DFT results

When the reaction C6H6* → cyclo[CCHCHCHCHCH]* + H* on Mo(111) is calculated with harmonic transition-state theory on rev-vdW-DF2 (remark: this method missed its lab check on barriers), the log10 of the forward rate constant in s⁻¹ (200 °C) is 3.4, the log10 of the forward rate constant in s⁻¹ (300 °C) is 5.2, the log10 of the forward rate constant in s⁻¹ (400 °C) is 6.5, the log10 of the backward rate constant in s⁻¹ (300 °C, per site at unit coverages) is 4.5 and the log10 of the reaction probability per collision from the gas (300 °C) is 0.0.
We ran DFT-r2SCAN on an H atom (neighbours In at 1.81 Å (which has 4 O), In at 1.98 Å (3 O); nearest O at 2.94 and 3.11 Å) at an O vacancy holding one H (charge 0; as H on metal; the missing O was bonded to 2 In and 1 Zn; nearest metals In at 1.9 Å, In at 2.2 Å, Zn at 2.4 Å, Ga at 3.4 Å and Ga at 3.6 Å) in amorphous InGaZnO4 (remark: not checked against measurements; a learned potential made the glass; it may ionize in a larger cell; this form is never the stable one in HSE06) and found that its isotropic ¹H hyperfine coupling is 41.7 MHz, its principal ¹H hyperfine value (smallest in size) is 33.6 MHz, its principal ¹H hyperfine value (middle in size) is 34.3 MHz and its principal ¹H hyperfine value (largest in size) is 57.1 MHz.
When the surface reaction TaCl5* + Al* → TaCl4* + AlCl* on the Al-terminated Al3Ta(110) surface is calculated with RPBE//rev-vdW-DF2 (remark: a lower path, on which other bonds change too, may exist), the activation barrier from the separately adsorbed reactants is 1.07 eV.
We ran rev-vdW-DF2 on Ru(Me-amd)2(CO)2 adsorbed on Ru(10-15) precovered with 5.9 CO per nm² (1.69 nm² cell, Me-amd: N,N'-dimethylacetamidinate) and found that its shortest bond from adsorbate Ru to surface Ru is 3.04 Å, its shortest bond from adsorbate N to surface Ru is 2.00 Å, its shortest bond from adsorbate C to surface Ru is 2.04 Å, its shortest bond from adsorbate O to surface Ru is 2.33 Å, its longest Ru-N bond length within the adsorbate is 2.41 Å and its longest C-N bond length within the adsorbate is 1.48 Å.
When a Cl atom (bonded to Zr; one of 4 alike) of intact adsorbed ZrCl4 on OH-terminated amorphous SiO2 (4.1 OH nm⁻²) (coverage 0.69 per nm²) is calculated with PBEsol ΔSCF on r²SCAN+rVV10 geometries (remark: not checked against measurements; one small patch, and a learned potential made the glass; the surface is metastable, as it has a lower form), the core-level Cl 2p3/2 binding-energy shift (relative to Cl bonded to Zr in gaseous ZrCl4) is -1.92 eV.
We ran HSE06 at r²SCAN's lattice on a Li dopant on a Ga site neighboring a Ge dopant on a Ga site in wurtzite GaN (charge -1, Cs symmetry, local vibrational mode: the highest of 8, mostly of atoms other than the defect's Li) (remark: may lie within the host's longitudinal optical band) and found that its harmonic wavenumber is 785 cm-1.
When the reaction O-H* + MoO2Cl2 → O-MoO2Cl* + HCl (first ligand exchange) on hydroxylated wurtzite ZnO(0001), with 5.6 bridging OH per nm² (1.08 nm² cell) is calculated with ωB97M-V//r²SCAN+rVV10 (remark: not checked against measurements; the polar slab has an unscreened field), the reaction energy (from the separated reactants to the separated products) is -1.52 eV, the reaction energy (from the separated reactants to the separated products, at the best site found) is -1.97 eV, the reaction energy (from the separated reactants to the adsorbed products, before desorption) is -1.81 eV and the desorption energy of the gaseous product is 0.29 eV.
When an O atom (bonded to 2 Ga and 1 Zn; 3.16 Å from the defect) at an O vacancy holding two H (charge +2; as one H on metal and a hydroxyl; the missing O was bonded to 3 Ga; nearest metals Ga at 1.6 Å, Ga at 2.0 Å, Ga at 2.7 Å, Ga at 3.4 Å and Ga at 3.4 Å) in amorphous oxide of Ga and Zn in the atomic ratio 2:1 is calculated with HSE06 on r²SCAN geometries (remark: such values missed their lab check; a learned potential made the glass; includes a lasting rearrangement of the glass), the quadrupole coupling C_Q of ¹⁷O is -5.93 MHz.
We ran r²SCAN+rVV10 on RP Sr3Hf2O7 ((001) film at +2% biaxial strain, space group Cmc21) (remark: not checked against measurements) and found that its strain energy relative to the stress-free cell is 102.7 meV per formula unit and its mean in-plane stress (positive if tensile) is 4.7 GPa.
We ran LAK on r²SCAN geometries on a Ga atom (bonded to 4 O; 2.41 Å from the defect) at interstitial H (charge +1; as a hydroxyl; nearest metals Ga at 2.4 Å, In at 2.6 Å, In at 2.9 Å, In at 2.9 Å and In at 3.1 Å) in amorphous In-Ga-Zn oxide (In:Ga:Zn = 3:2:1) (remark: such values missed their lab check; a learned potential made the glass; includes a lasting rearrangement of the glass) and found that its quadrupole coupling C_Q of ⁷¹Ga is 20.2 MHz.
When H2S adsorbed on hydroxylated monoclinic HfO2(-111), with 2.3 terminal OH and 2.3 bridging OH per nm² (coverage 0.76 per nm², intact) is calculated with r²SCAN+rVV10 (remark: not checked against measurements), the adsorption energy (negative if bound) is -0.95 eV.
We ran RPBE ΔSCF on r²SCAN+rVV10 geometries on a C atom (in C6H13S; bonded to 2 H, C and S) of reacted HexSH (split into C6H13S (on W) and H (on W)) on pristine tungsten (110) substrate (coverage 0.88 per nm²) (remark: its lab check passed, but had no case like this; other products may be lower) and found that its core-level C 1s binding energy (from the Fermi level, calibrated to one measured line) is 284.86 eV.
When a two-atom system of uncharged B and Hf in free space (lowest electronic state found) is calculated with scalar-relativistic r²SCAN, the energy of the next electron configuration found above the lowest (1.6 Å apart) is 0.28 eV and the energy of the next electron configuration found above the lowest (1.8 Å apart) is 0.15 eV.
We ran r²SCAN+rVV10 on the reaction Si-C + H2 → Si-H + H-C of one molecule with one Si-C bond in hydrogenated amorphous silicon carbonitride (SiCN:H) with 39% H (modelled as Si36N22C28H54) (at one 1.85 Å bond picked as typical, with the attacked Si bonded to 1 H, 1 N and 2 C, and the leaving C to 1 H and 3 Si at angles of 106°, 110° and 116° to the bond, with the molecule beside it, before it reacts) (remark: the glass is a bond-switching model) and found that its Bader charge of the attacked Si is 2.83 e, its Bader charge of the leaving C is -2.09 e, its Bader charge of the molecule's attacking H is 0.02 e and its Bader charge of the transferred H is -0.04 e.
When H–I bond scission of HI* to H* + I* over the Al/Ni termination of NiAl(110) is calculated with harmonic transition-state theory on optB88-vdW//rev-vdW-DF2 (remark: the same calculation in rev-vdW-DF2 missed its lab check on barriers; no saddle, as the path falls straight to the products), the log10 of the forward rate constant in s⁻¹ (200 °C) is 12.2, the log10 of the forward rate constant in s⁻¹ (300 °C) is 12.2, the log10 of the forward rate constant in s⁻¹ (400 °C) is 12.2, the log10 of the backward rate constant in s⁻¹ (300 °C, per site at unit coverages) is 1.1 and the log10 of the reaction probability per collision from the gas (300 °C) is 0.0.
When the Σ11 (113)[1-10] symmetric tilt grain boundary in L12 Al3Sc is calculated with DFT-r2SCAN (remark: not checked against measurements), the grain boundary energy is 0.538 J/m² and the excess volume per area is 0.29 Å.